Computed values

| Formula | Symmetry | Theory | net spin moment [μB/atom] |
|---|---|---|---|
| BiCl₃ (bismuth trichloride) | Cmcm | HSE06+D3 | 0.00 |